## tetragonal In1 Sn2 in I4/mmm, #139
PBEsol results
volume per atom: 26.2 Å^3/atom

## monoclinic F6 In1 Ti1 Tl1 in Cm, #8, (010) facet, 9.1 Å thick layer
r2SCAN results
⟨dNN⟩: 2.025 Å
film thickness t from the outermost nuclear positions: 8.817 Å
minimum distance between any two atoms: 1.797 Å

## monoclinic Al2 As3 Ga4 P3 in C2, #5
HSE06 results
remark: doubtful: it includes the strain energy of another functional's geometry
alloy formation enthalpy from the I-4m2 parent compounds Ga2AlP3 and Ga2AlAs3: 4.934 meV per atom

## monoclinic Ba1 In1 Pt2 Sn1 in P21/m, #11, (010) facet, 9.3 Å thick layer
SevenNet-0 (machine-learned potential) results
surface formation energy: 0.52 J m⁻²

## monoclinic Cd3 Se1 Te2 in Cc, #9, (010) facet, 13.5 Å thick layer
PBEsol results
IP: 5.34 eV

## LN-type ZnTiO3, Sc replacing Zn, 1 of 8 replaced
r2SCAN results
calculated max. energy gap near EF: 3.258 eV
calculated highest occupied to lowest unoccupied eigenvalue gap: 0.000 eV
expt.: undoped ZnTiO3 (R-3): band gap 3.06 eV

## orthorhombic Cd1 Pb5 Se3 Te3 in Pmm2, #25, neutral Te vacancy (site 3 of 3), 24-atom supercell, referenced to the pure elements
vdW-DF-cx results
remark: doubtful: it includes the strain energy of another functional's geometry
E_f: 2.31 eV

## trigonal Cd1 S3 Te1 Zn3 in P3m1, #156, neutral Zn vacancy (site 4 of 6), 48-atom supercell, referenced to the pure elements
r2SCAN results
E_f: 3.39 eV

## trigonal Al2 As2 In1 N1 in P3m1, #156, (11-20) facet, 3.9 Å thick layer
r2SCAN results
IP: 5.47 eV

## monoclinic Al4 N3 P1 in Pm, #6, neutral F at an interstitial site, 32 atoms/cell
PBEsol results
remark: doubtful
total spin magnetic moment of the cell: 0.321 μ_B
maximum site-projected spin moment: 0.054 μ_B

## monoclinic As2 Ga1 In5 Sb4 in C2, #5
r2SCAN results
volume per atom: 31.8 Å^3/atom

## Ba3Pd7Ag2 in C2/m, Zn substituting for Ag, 1 in 6
r2SCAN results
DOS within ~0.4 eV of EF: 0.263 states/eV per atom

## tetragonal F1 S1 Sm1 in P4/nmm, #129, (100) facet, 9.6 Å thick layer
PBEsol results
DOS within ~0.2 eV of EF: 2.583 states/eV per atom
spin polarization around the Fermi energy: 99.76 %
maximum site-projected spin moment: 5.148 μ_B

## 2H-VS2 in P63/mmc, sheet, 3 layers
rev-vdW-DF2 results
work function: 6.19 eV

## tetragonal Ir1 Pt1 in P4/nmm, #129, (100) facet, 8.2 Å thick layer
PBEsol results
surface formation energy: 2.85 J m⁻²

## orthorhombic C1 Pb1 Sn2 in Pmn21, #31
PET-OMat-S (machine-learned potential) results
ω_max(Γ) of the simulation cell: 504.3 cm⁻¹